Computed values

[GGA-PBEsol] manganese arsenide (MnAs) (P63/mmc, hexagonal): density of states within about 0.4 eV of the Fermi level = 0.791 states/eV per atom, spin polarisation near the Fermi level = -23.39 %, largest spin moment on one atom = 2.507 μB; vs experimental value: ordered moment 3.4 μB (NiAs type, for Mn)
[GGA-PBE] B1 Si2 Ta3 Ti3 (P31m, trigonal), (2+2) SL: density of states within about 0.4 eV of the Fermi level = 0.607 states/eV per atom
[GGA-PBE] Cu3 Ir4 Ni1 (P2, monoclinic): density of states within about 0.4 eV of the Fermi level = 1.120 states/eV per atom
[r²SCAN] PdPtNi2Ge4 (Pm), 1 + 1 superlattice: density of states within about 0.4 eV of the Fermi level = 0.299 states/eV per atom
[GGA-PBE] TiNbTa2Si8 (C222), 2 + 2 superlattice: density of states within about 0.4 eV of the Fermi level = 0.320 states/eV per atom
[GGA-PBE] ordered Ta0.5Nb0.5N (P-6m2, hexagonal): density of states within about 0.4 eV of the Fermi level = 0.095 states/eV per atom
[rev-vdW-DF2] B2 Co1 Fe1 (Pmma, orthorhombic), (1+1) SL: density of states within about 0.4 eV of the Fermi level = 0.683 states/eV per atom, spin polarisation near the Fermi level = -24.11 %, largest spin moment on one atom = 0.874 μB
[r2SCAN+rVV10] Co1 Fe3 Mn1 Ni3 (Amm2, orthorhombic), (1+1) SL: density of states within about 0.4 eV of the Fermi level = 0.888 states/eV per atom, spin polarisation near the Fermi level = -69.42 %, largest spin moment on one atom = 3.499 μB
[LDA] AgCu3Ni2AlSn (Pmm2), 1 + 1 superlattice: density of states within about 0.4 eV of the Fermi level = 0.473 states/eV per atom
[r²SCAN] LaPd2Ga2 (P4/nmm): density of states within about 0.4 eV of the Fermi level = 0.650 states/eV per atom
[SCAN] Ge2 Si2 V1 W1 (Cmmm, orthorhombic): density of states within about 0.4 eV of the Fermi level = 0.329 states/eV per atom
[GGA-PBE] Mo1 S4 Ti1 (P-6m2, hexagonal) (remark: doubtful): density of states within about 0.4 eV of the Fermi level = 0.215 states/eV per atom
[PW91] Pt1 Rh1 (P4/mmm, tetragonal), (3+3) SL: density of states within about 0.4 eV of the Fermi level = 1.566 states/eV per atom
[GGA-PBE] InGaNAs (Pmm2): density of states within about 0.4 eV of the Fermi level = 0.220 states/eV per atom
[r²SCAN] Na6ZnAlSn (Cm), 1 + 1 superlattice: density of states within about 0.4 eV of the Fermi level = 0.298 states/eV per atom
[r²SCAN] Ag1 Cu1 Pd1 Sn1 (Pm, monoclinic), (1+1) SL: density of states within about 0.4 eV of the Fermi level = 0.330 states/eV per atom
[TPSS] B4 Co1 Fe2 Ni1 (Pm, monoclinic), (1+1) SL: density of states within about 0.4 eV of the Fermi level = 0.535 states/eV per atom, largest spin moment on one atom = 0.957 μB
[WC] CoRuO3 (R3c) (remark: not the ground state): density of states within about 0.4 eV of the Fermi level = 0.827 states/eV per atom, largest spin moment on one atom = 0.002 μB
[LAK] Co1 Fe1 Ni1 Pd1 (Pmmm, orthorhombic): density of states within about 0.4 eV of the Fermi level = 0.448 states/eV per atom, spin polarisation near the Fermi level = -46.82 %, largest spin moment on one atom = 3.188 μB
[GGA-PBEsol] ZrTaGe2Si2 (C2), 1 + 1 superlattice: density of states within about 0.4 eV of the Fermi level = 0.285 states/eV per atom
[LAK] cubic Laves phase SrPd2 (Fd-3m, cubic): density of states within about 0.4 eV of the Fermi level = 0.363 states/eV per atom
[rev-vdW-DF2] Si4 Ta1 Ti1 (F222, orthorhombic): density of states within about 0.4 eV of the Fermi level = 0.287 states/eV per atom
[r²SCAN] C2 Mo1 Ti2 W1 (P3m1, trigonal), (2+2) SL: density of states within about 0.4 eV of the Fermi level = 0.431 states/eV per atom
[LDA] antiperovskite Mn3GaC (Pm-3m): density of states within about 0.4 eV of the Fermi level = 0.959 states/eV per atom, spin polarisation near the Fermi level = -10.77 %, largest spin moment on one atom = 1.189 μB; vs experimental value: ordered moment 1.8 μB (cubic, for Mn, 4.2 K)